Simulation summary

We ran r²SCAN on La2Ni4Ge3As [No. 99] and found that its total magnetic moment per atom is 0.00 μB per atom.